Calculated properties

With HSE06 on r2SCAN geometries, we obtain for an In atom (bonded to 6 O at 2.13 to 2.25 Å) in amorphous In-Zn oxide (In:Zn = 2:1) (defect-free, quenched sample 8) (remark: such values missed their lab check, which had only other elements; a learned potential made the glass; the sign means little, as η is near 1) a quadrupole coupling C_Q of ¹¹⁵In of 164 MHz.
With r2SCAN meta-GGA, we obtain for an In atom (bonded to 6 O at 2.10 to 2.32 Å) in amorphous In-Ga-Zn-O (In:Ga:Zn = 1:2:1) (defect-free, quenched sample 5) (remark: such values missed their lab check, which had only other elements; a learned potential made the glass) a quadrupole coupling C_Q of ¹¹⁵In of 229 MHz and a field-gradient asymmetry η of 0.29.
Calculations on an In atom (bonded to 5 O at 2.06 to 2.18 Å) in amorphous indium-zinc oxide (5:1 In:Zn) (defect-free, quenched sample 5) with r2SCAN meta-GGA (remark: such values missed their lab check, which had only other elements; a learned potential made the glass) yield a quadrupole coupling C_Q of ¹¹⁵In of 316 MHz and a field-gradient asymmetry η of 0.49.
Calculations on an In atom (bonded to 4 O; to 6 O without the defect; 1.88 Å from the defect) at an O vacancy with one H 2.2 Å away (charge -1; as H on metal; the missing O was bonded to 2 In and 1 Zn; the metals nearest to the vacant site are Zn at 1.7 Å, In at 1.7 Å, In at 1.9 Å, Zn at 3.1 Å and Zn at 3.5 Å) in amorphous indium-zinc oxide (1:1 In:Zn) with r2SCAN meta-GGA (remark: such values missed their lab check, which had only other elements; a learned potential made the glass; it may ionize in a larger cell; metals trap two of the electrons, and in HSE06 such forms are almost never as stable as charge +1) yield a quadrupole coupling C_Q of ¹¹⁵In of 239 MHz and a field-gradient asymmetry η of 0.43.
With LAK on r2SCAN geometries, we obtain for an In atom (bonded to 5 O and 1 H; to 6 O without the defect; 2.10 Å from the defect) at an O vacancy holding two H (charge +2; as one H on metal and a hydroxyl; the missing O was bonded to 1 In and 3 Zn; nearest metals Zn at 1.9 Å, Zn at 2.0 Å, In at 2.2 Å, Zn at 2.2 Å and Zn at 2.8 Å) in amorphous indium-zinc oxide (1:2 In:Zn) (remark: such values missed their lab check, which had only other elements; a learned potential made the glass) a quadrupole coupling C_Q of ¹¹⁵In of 128 MHz.
With LAK on r2SCAN geometries, we obtain for an In atom (bonded to 6 O; 3.56 Å from the defect) at an O vacancy (charge +2; the missing O was bonded to 2 In and 2 Zn; nearest metals In at 2.4 Å, In at 2.5 Å, Zn at 2.5 Å, Zn at 2.9 Å and Zn at 2.9 Å) in amorphous indium-zinc oxide (1:3 In:Zn) (remark: such values missed their lab check, which had only other elements; a learned potential made the glass) a quadrupole coupling C_Q of ¹¹⁵In of -286 MHz.
Calculations on an In atom (bonded to 5 O at 2.05 to 2.24 Å) in amorphous In-Ga-Zn-O (In:Ga:Zn = 3:1:1) (defect-free, quenched sample 7) with r2SCAN meta-GGA (remark: such values missed their lab check, which had only other elements; a learned potential made the glass) yield a quadrupole coupling C_Q of ¹¹⁵In of 281 MHz and a field-gradient asymmetry η of 0.85.
With r2SCAN meta-GGA, we obtain for an In atom (bonded to 6 O at 2.09 to 2.24 Å) in amorphous In-Ga-Zn-O (In:Ga:Zn = 4:1:1) (defect-free, quenched sample 6) (remark: such values missed their lab check, which had only other elements; a learned potential made the glass) a quadrupole coupling C_Q of ¹¹⁵In of 74 MHz and a field-gradient asymmetry η of 0.83.
With HSE06 on r2SCAN geometries, we obtain for an In atom (bonded to 6 O; 3.80 Å from the defect) at an O vacancy (charge 0; the missing O was bonded to 3 Ga; nearest metals Ga at 1.5 Å, Ga at 2.0 Å, Ga at 2.1 Å, In at 3.5 Å and Ga at 3.7 Å) in amorphous indium-gallium oxide (1:5 In:Ga) (remark: such values missed their lab check, which had only other elements; a learned potential made the glass) a quadrupole coupling C_Q of ¹¹⁵In of 265 MHz.
Calculations on an In atom (bonded to 6 O at 2.12 to 2.36 Å) (the lower in coupling of 2 such) in amorphous indium-gallium oxide (2:1 In:Ga) (defect-free, quenched sample 3) with HSE06 on r2SCAN geometries (remark: such values missed their lab check, which had only other elements; a learned potential made the glass; the sign means little, as η is near 1) yield a quadrupole coupling C_Q of ¹¹⁵In of -189 MHz.
Calculations on an In atom (bonded to 5 O; to 6 O without the defect; 2.24 Å from the defect) at an O vacancy holding two H (charge +2; as one H on metal and a hydroxyl; the missing O was bonded to 1 In and 2 Ga; nearest metals Ga at 1.8 Å, In at 2.2 Å, Ga at 2.5 Å, Ga at 3.4 Å and Ga at 3.8 Å) in amorphous In-Ga-Zn-O (In:Ga:Zn = 2:3:1) with LAK on r2SCAN geometries (remark: such values missed their lab check, which had only other elements; a learned potential made the glass) yield a quadrupole coupling C_Q of ¹¹⁵In of 144 MHz.
With LAK on r2SCAN geometries, we obtain for an In atom (bonded to 5 O; 3.42 Å from the defect) at an O vacancy holding one H (charge -1; as H on metal; the missing O was bonded to 4 In; nearest metals In at 2.0 Å, In at 2.3 Å, In at 2.3 Å, In at 2.3 Å and In at 3.6 Å) in amorphous In-Ga oxide (In:Ga = 3:1) (remark: such values missed their lab check, which had only other elements; a learned potential made the glass; it may ionize in a larger cell; metals trap two of the electrons, and in HSE06 such forms are almost never as stable as charge +1) a quadrupole coupling C_Q of ¹¹⁵In of 297 MHz.